At the PBEsol ΔSCF on r2SCAN+rVV10 geometries level, a C atom (bonded to 3 H and O; one of 4 alike) of intact adsorbed Hf(OMe)4 on β-Si3N4(0001) surface with 6.0 NH2 and 6.0 NH groups per nm² (coverage 0.67 per nm²) (remark: its lab check passed, but had no case like this) shows a C 1s BE (vs. E_vac of the adsorbate-free surface, one-point calibration to experiment) of 290.35 eV.